Simulation summary

the aqueous reaction HF + GeCl(OH)2(OGeH3) → GeH3(OH) + GeFCl(OH)2, undissociated molecules at 1 mol/L in pure water, no explicit solvent
functional: ωB97M-V/SMD//B3LYP-D4
remark: checked against only a few measurements; the continuum hydrates HF too weakly
reaction Gibbs energy ΔrG at 25 °C: -18.7 kJ/mol
electronic reaction energy ΔE: -10.3 kJ/mol

HCl + GeCl(OH)2(OGeH3) → GeH3(OH) + GeCl2(OH)2 (in water), un-ionized molecules at 1 M in pure water, without explicit solvation
functional: r2SCAN-D4/SMD//B3LYP-D4
remark: checked against only a few measurements
reaction Gibbs energy ΔrG at 25 °C: -27.3 kJ/mol

H2O + GeH(OH)2(GeH3) → GeH4 + GeH(OH)3 (in water), un-ionized molecules at 1 M in pure water, without explicit solvation
functional: ωB97M-V/C-PCM//B3LYP-D4
remark: checked against only a few measurements
reaction Gibbs energy ΔrG at 25 °C: -26.0 kJ/mol

SiF(SiH3)3 + H2O2 → HF + Si(OOH)(SiH3)3 (in water), un-ionized molecules at 1 M in pure water, without explicit solvation
functional: PBE0-D3(BJ)/SMD//B3LYP-D4
remark: checked against only a few measurements; the continuum hydrates HF too weakly
reaction Gibbs energy ΔrG at 25 °C: 44.2 kJ/mol

HF + GeH(OH)2(GeH3) → H2 + GeF(OH)2(GeH3) (in water), un-ionized molecules at 1 M in pure water, without explicit solvation
functional: PBE0-D3(BJ)/SMD//B3LYP-D4
remark: checked against only a few measurements; the continuum hydrates HF too weakly
reaction Gibbs energy ΔrG at 25 °C: -48.9 kJ/mol

the aqueous reaction HF + SiF2(NHSiH3)2 → SiF3(NHSiH3) + SiH3(NH2), undissociated molecules at 1 mol/L in pure water, no explicit solvent
functional: ωB97M-V/C-PCM//B3LYP-D4
remark: checked against only a few measurements
reaction Gibbs energy ΔrG at 25 °C: -57.0 kJ/mol

H2O2 + Ge(OH)2(SiH3)2 → Ge(OH)2(OOH)(SiH3) + SiH4 (in water), un-ionized molecules at 1 M in pure water, without explicit solvation
functional: LC-ωPBE-D3(BJ)/SMD//B3LYP-D4
remark: checked against only a few measurements
reaction Gibbs energy ΔrG at 25 °C: -19.4 kJ/mol

solution reaction HF + Si(OH)3(OHf(OH)3) → Si(OH)4 + HfF(OH)3 (solvent: water), un-ionized molecules at 1 M in pure water, without explicit solvation
functional: DLPNO-CCSD(T)/CBS//B3LYP-D4 plus ωB97M-V/SMD solvation
remark: checked against only a few measurements; the continuum hydrates HF too weakly
reaction Gibbs energy ΔrG at 25 °C: -35.7 kJ/mol

the aqueous reaction HOCl + SiH2(SiH3)2 → HCl + SiH(OH)(SiH3)2, undissociated molecules at 1 mol/L in pure water, no explicit solvent
functional: LC-ωPBE-D3(BJ)/SMD//B3LYP-D4
remark: checked against only a few measurements
reaction Gibbs energy ΔrG at 25 °C: -318.6 kJ/mol

the aqueous reaction CH3C(O)OOH + SiH(GeH3)2(SiH3) → CH3COOH + SiH(GeH3)(SiH3)(OGeH3), undissociated molecules at 1 mol/L in pure water, no explicit solvent
functional: DLPNO-CCSD(T)/CBS//B3LYP-D4 plus ωB97M-V/SMD solvation
remark: checked against only a few measurements
reaction Gibbs energy ΔrG at 25 °C: -412.8 kJ/mol

CH3C(O)OOH + Si2H6 → CH3COOH + SiH2(OH)(SiH3) (in water), un-ionized molecules at 1 M in pure water, without explicit solvation
functional: DLPNO-CCSD(T)/CBS//B3LYP-D4 plus ωB97M-V/SMD solvation
remark: checked against only a few measurements
reaction Gibbs energy ΔrG at 25 °C: -418.4 kJ/mol

the aqueous reaction HCl + Hf(OH)3(OHf(OH)3) → HfCl(OH)3 + Hf(OH)4, undissociated molecules at 1 mol/L in pure water, no explicit solvent
functional: PBE0-D3(BJ)/SMD//B3LYP-D4
remark: checked against only a few measurements
reaction Gibbs energy ΔrG at 25 °C: -39.5 kJ/mol